First-principles data

| Formula | Case | Functional | Remark | Result |
|---|---|---|---|---|
| gas-phase dissociative electron attachment e⁻ + SiCl3(NEtMe) → SiCl3⁻ + NEtMe | - | PBE0-D3(BJ)//ωB97X-D3(BJ) | not checked against measurements | thermodynamic threshold energy at 0 K 1.13 eV |
| Lu substituting for Al at the 180° domain wall on (10-10) in wurtzite AlN | zigzag IDB*, defect charge 0 e, 1 defect/93 Å² of domain wall | LDA on r²SCAN+rVV10 geometries | not checked against measurements | defect binding energy at the domain wall, where positive values favour binding 0.041 eV; magnitude of the energy change of the defect from one domain to the other 0.000 eV |
| reduced-density amorphous InGaZnO4 (ρ = 5.24 g cm⁻³) | O atom (bonded to 1 In, 1 Ga and 1 Zn; 3.58 Å from the defect) at interstitial H (charge -1; as a hydroxyl; nearest metals Ga at 2.4 Å, Zn at 2.5 Å, Zn at 2.5 Å, In at 2.6 Å and In at 3.1 Å) | r2SCAN | not checked against measurements; a learned potential made the glass; metals trap two of the electrons, and in HSE06 such forms are almost never as stable as charge +1; includes a lasting rearrangement of the glass; without the cell's charged background, about 0.2 eV higher per unit of positive charge; with the core hole its sign may differ | initial-state ΔBE(O 1s) vs. the O mean in the defect-free film -0.30 eV; initial-state ΔBE(O 1s) vs. the same atom without the defect -0.12 eV |
| ZrO2 (polar orthorhombic Pca2₁) doped with Y on 6.25% of the cation sublattice and charge-balanced by vacancies on 1.56% of O sites | lattice-matched to the polar phase's (001) plane under +2% biaxial strain, own minimum-energy orientation, cation disorder from a single Zr30Y2O63 SQS | r²SCAN+rVV10 | - | effective CN of Y 6.3; average bond distance of Y to its bonded neighbors 2.273 angstrom; effective CN of Zr 6.5; average bond distance of Zr to its bonded neighbors 2.150 angstrom; effective CN of O 3.3; average bond distance of O to its bonded neighbors 2.155 angstrom |
| atomic carbon overlayer on the iridium (211) surface | slab area 1.09 × 10⁻¹⁴ cm² per cell | rev-vdW-DF2 | - | E_form per adsorbate (mean, 0.9 nm⁻², reference states CH4(g), H2(g)) 1.27 eV; E_form per adsorbate (mean, 3.7 nm⁻², reference states CH4(g), H2(g)) 1.44 eV; E_form per adsorbate (mean, 5.5 nm⁻², reference states CH4(g), H2(g)) 1.60 eV |
| CO2(ads) → CO(ads) + O(ads) on the Ru(10-11) surface | - | optB88-vdW//rev-vdW-DF2 | not checked against measurements | surface reaction energy ΔE, each adsorbate in its own cell -1.27 eV |
| CH3N(C)CH2(ads) → CH3N(C)CH(ads) + H(ads) on the W(110) surface | - | RPBE//rev-vdW-DF2 | - | forward barrier Ea,fwd, referenced to the adsorbed reactant 0.54 eV |
| NH2 on unpassivated, bare Mo(110) | adsorbed as the whole molecule, 0.89 per square nanometre | r²SCAN+rVV10 | - | sum of the net atomic Bader charges over the adsorbate -0.53 e; work function change upon adsorption -0.33 eV; unsigned net spin moment of the adsorbate by Hirshfeld population analysis 0.00 μB |